Computed values

- GaN (wurtzite), La content 33.3% of cation sites, (0001) film, -2% epitaxial strain, one Ga32La16N48 SQS supercell: r²SCAN+rVV10 volume per cation 27.53 Å³, c/a 1.672, mean wurtzite internal parameter u 0.3719, average in-plane normal stress, (σ_1 + σ_2)/2, tension positive -4.0 GPa